Within r²SCAN on HSE06 geometries, Y on Hf's site next to interstitial H in HfZrO4 [Pc] (polar orthorhombic phase, Hf and Zr in alternate (001) planes, charge +1, spin 1/2, about C1 symmetry) is found to have a summed spin population Σρ(H) of 0.00 electrons, a summed spin population Σρ(Hf) of -0.01 electrons, a summed spin population Σρ(O) of 1.04 electrons, a summed spin population Σρ(Y) of 0.00 electrons and a summed spin population Σρ(Zr) of -0.03 electrons.
A complex of a P-for-Si substitution and interstitial H in zircon (ZrSiO4) (q = -1, S = 1/2, approximately C1 symmetry) was studied in r²SCAN on HSE06 geometries (remark: this charge is never the stable one), where its summed spin population Σρ(H) equals 0.00 electrons, its summed spin population Σρ(O) equals 0.20 electrons, its summed spin population Σρ(P) equals 0.01 electrons, its summed spin population Σρ(Si) equals 0.02 electrons and its summed spin population Σρ(Zr) equals 0.77 electrons.
Within PBEsol on HSE06 geometries, a complex of a Ti-for-Hf substitution and interstitial H in ferroelectric orthorhombic HfO2 (q = +2, S = 1/2, approximately C1 symmetry) (remark: the electron may be partly the host's own) is found to have a summed spin population Σρ(H) of 0.00 electrons, a summed spin population Σρ(Hf) of -0.01 electrons, a summed spin population Σρ(O) of 1.04 electrons and a summed spin population Σρ(Ti) of -0.03 electrons.
Within HSE, In on Sn's site next to interstitial H in rutile SnO2 [P42/mnm] (charge +1, spin 1/2, about C1 symmetry) is found to have a summed spin population Σρ(H) of 0.00 electrons, a summed spin population Σρ(In) of -0.01 electrons, a summed spin population Σρ(O) of 1.02 electrons and a summed spin population Σρ(Sn) of -0.02 electrons.
Within r²SCAN on HSE06 geometries, a complex of a S-for-O substitution and interstitial H in low quartz (SiO2) (q = 0, S = 1/2, approximately C1 symmetry) (remark: this charge is never the stable one) is found to have a summed spin population Σρ(H) of 0.71 electrons, a summed spin population Σρ(O) of 0.11 electrons, a summed spin population Σρ(S) of 0.16 electrons and a summed spin population Σρ(Si) of 0.02 electrons.
A complex of a Mg-for-Zr substitution and interstitial H in monoclinic ZrO2 [P21/c] (q = 0, S = 1/2, approximately C1 symmetry) was studied in HSE (remark: this charge is never the stable one), where its summed spin population Σρ(H) equals 0.00 electrons, its summed spin population Σρ(Mg) equals 0.00 electrons, its summed spin population Σρ(O) equals 1.03 electrons and its summed spin population Σρ(Zr) equals -0.04 electrons.
Within r²SCAN on HSE06 geometries, a complex of a Si antisite on the Hf site and interstitial H in zircon-type HfSiO4 (q = 0, S = 1/2, approximately C1 symmetry) (remark: this charge is never the stable one) is found to have a summed spin population Σρ(H) of 0.10 electrons, a summed spin population Σρ(Hf) of 0.01 electrons, a summed spin population Σρ(O) of 0.32 electrons and a summed spin population Σρ(Si) of 0.58 electrons.